Computed values

With DFT (PBE), we obtain for BaSrZrSnO6 (Pmmm) (1 + 1 superlattice) a formation enthalpy of -2.75 eV/atom.
Calculations on orthorhombic PtPdGeSi (Pmn2₁) (superlattice with a 2 + 2 repeat) with DFT-LDA (remark: doubtful: it includes the strain energy of another functional's geometry) yield a formation enthalpy of -0.60 eV/atom.
With DFT (PBE), we obtain for trigonal InAlPBi (P3m1) a formation enthalpy of -0.03 eV/atom.
Calculations on monoclinic FeSeS (P2/m) (superlattice with a 1 + 1 repeat) with DFT (PBEsol) yield a formation enthalpy of -0.54 eV/atom.
With MACE-MPA-0 (machine-learned potential), we obtain for Al2AsBi (P-4m2) a formation enthalpy of -0.13 eV/atom.
With DFT (r2SCAN), we obtain for hexagonal SnAgY (P6₃mc) a formation enthalpy of -0.68 eV/atom.
Calculations on rhombohedral SnHfCO (R3m) with DFT (PBEsol) yield a formation enthalpy of -1.19 eV/atom.
Calculations on orthorhombic Ti₂Ta₃Hf₃ (Pmmm) (superlattice with a 1 + 1 repeat) with DFT (PBE) yield a formation enthalpy of 0.15 eV/atom.
Calculations on tetragonal NiCoSi₄ (P4/mmm) with rSCAN (remark: doubtful: it includes the strain energy of another functional's geometry) yield a formation enthalpy of -0.42 eV/atom.
Calculations on trigonal MoTiNb₂N₄ (P3̄m1) (superlattice with a 1 + 1 repeat) with MACE-MPA-0 (machine-learned potential) yield a formation enthalpy of -0.96 eV/atom.
Calculations on Gd2LaYO6 (P3m1) (1 + 1 superlattice) with SevenNet-l3i5 (machine-learned potential) yield a formation enthalpy of -3.44 eV/atom.
Calculations on cubic Ru₃ScC (Pm3̄m) with MS2 (remark: doubtful: it includes the strain energy of another functional's geometry) yield a formation enthalpy of -0.24 eV/atom.
With SCAN, we obtain for HfVCN (P4/mmm) (remark: doubtful: it includes the strain energy of another functional's geometry) a formation enthalpy of -1.06 eV/atom.
Calculations on TaSbNb2C2S2 (Pmm2) (1 + 1 superlattice) with DFT (PBEsol) yield a formation enthalpy of -0.38 eV/atom.
Calculations on monoclinic PdPtTe₂SeS (Pm) (superlattice with a 2 + 2 repeat) with DFT (PBEsol) (remark: doubtful: it includes the strain energy of another functional's geometry) yield a formation enthalpy of -0.33 eV/atom.
Calculations on Ti2SiPb (Pmmm) with DFT (PBE) (remark: doubtful: the cell's symmetry or starting geometry may have kept it from a lower structure) yield a formation enthalpy of -0.06 eV/atom.